Computed values

| Crystal | Symmetry | Case | Functional | Remark | Result |
|---|---|---|---|---|---|
| CrTiHfN3 | P3m1, #156 | neutral missing Ti atom (v_Ti), 24 atoms per supercell, pure elements as reference | r²SCAN | not the ground state | formation energy E_f 2.78 eV |
| GaAl4As4Sb | I-4m2, #119 | (100)-oriented surface, 4.1 Å thin film | r²SCAN | - | conduction band minimum below the vacuum level 3.59 eV |